Calculated properties

- Be2ZnCd3O6 [P1]: DFT-PBEsol V/N 12 Å3/atom
- Ba<sub>4</sub>SrZr<sub>5</sub>O<sub>15</sub> [#65]: rigid-ion Morse (force field) V/N 15 Å3/atom
- RbC<sub>8</sub> [#191], (0001) biaxial strain, ε = -1%: DFT-PBEsol V/N 13 Å3/atom
- MnRu [#221]: r2SCAN+rVV10 V/N 13 Å3/atom